Calculated properties

When CsCl-type CaTl in Pm-3m is calculated with DFT (PBE), the bulk modulus is 31 GPa.

We ran DFT (PBEsol) on Ti in P6/mmm (-0.5% uniaxial strain along [1-100]) and found that its lattice constant a is 4.500 angstrom, its unit cell dimension c is 2.801 angstrom, its ρ is 4.837 g/cc, its mean NN distance is 2.661 angstrom, its shortest Ti–X distance (X in the first shell) is 2.591 angstrom and its maximum distance from Ti to its first-shell neighbors is 2.959 angstrom. In experiments on unstrained Ti (P63/mmc), the density is 4.5 g/cm³ (298 K). In experiments on unstrained Ti (ω, P6/mmm), a = 4.625, c = 2.813 Å.